Calculated properties

* α-cristobalite SiO2(101) with 4.9 single silanols per nm², band of the O-H stretch of weakly hydrogen-bonded OH bonded to Si (one mode per cell) at the reacting site before the step Al-O-H* + Hf(NMe2)4 → Al-O-Hf(NMe2)3* + HNMe2 (earlier: AlMe3 monomer binds at O-H and loses Me as CH4, then H2O replaces the grafted group's Me with OH, releasing CH4 (twice)), 1.6 nm² cell: PBEsol average length of the bonds undergoing the stretching vibration 0.975 Å
* hydroxylated monoclinic HfO2(001) (bridging OH density 7.6 nm⁻²), band of the O-H stretch of OH bonded to two Hf (one mode per cell) at the reacting site after the step O-H* + MoO2Cl2 → O-MoO2Cl* + HCl, 1.1 nm² surface cell: rev-vdW-DF2 (remark: the product may have lower forms) average length of the bonds undergoing the stretching vibration 0.970 Å
* β-Si3N4(0001) with 6.0 NH2 and 6.0 NH per nm², band of the antisymmetric N-H stretch of weakly hydrogen-bonded NH2 bonded to Si (3 modes per cell) at the reacting site before the step N-H* + SiPh(OMe)3 → N-SiPh(OMe)2* + MeOH, 1.5 nm² cell: rev-vdW-DF2 average length of the bonds undergoing the stretching vibration 1.021 Å
* amorphous InGaZnO4 with 6.9 OH per nm², band of the antisymmetric C-H stretch of CH2 bonded to C and O (3 modes per cell) at the reacting site after the step O-H* + Si(OEt)4 → O-Si(OEt)3* + EtOH, 1.2 nm² cell: rev-vdW-DF2 (remark: one small patch, and a learned potential made the glass; the product may have lower forms) average length of the bonds undergoing the stretching vibration 1.104 Å
* otherwise H-passivated (110) surface of Si, band of the symmetric Si-H stretch of SiH3 bonded to Si (one mode per cell) at the reacting site after the step Si2H6(g) → SiH3* + SiH3* (at two bonded surface atoms (bare Si and bare Ge)), 1.3 nm² surface cell: r²SCAN+rVV10 (remark: the product may have lower forms) average length of the bonds undergoing the stretching vibration 1.487 Å, Cartesian IFC between the bonded atoms in the bond direction 16.4 eV/Å²
* hydroxylated α-Al2O3(0001) (15.3 bridging OH/nm²), band of the Al-O stretch of OH bonded to two Al and Hf (mixed with the motion of the slab's own bonds; antisymmetric Al-O stretch of OH bonded to two Al; the lower in wavenumber of 2 such; one mode per cell) at the reacting site before the step O-H* + (O)2HfCl2* → (O)3HfCl* + HCl (earlier: HfCl4 binds at O-H and loses Cl as HCl, then the grafted group loses Cl as HCl to another O-H), 1.4 nm² surface cell: r²SCAN+rVV10 average length of the bonds undergoing the stretching vibration 1.883 Å, Cartesian IFC between the bonded atoms in the bond direction 6.2 eV/Å²
* bare Ru(0001), band of the Ru-C stretch of CH bonded to two C and Ru (mixed with the skeletal bend at CH bonded to two C and Ru; one mode per cell) at the reacting site after the step C5H5* → C5H4* + H* (earlier: Cp is adsorbed alone), 1.0 nm² cell: PBEsol (remark: the product may have lower forms) average length of the bonds undergoing the stretching vibration 2.080 Å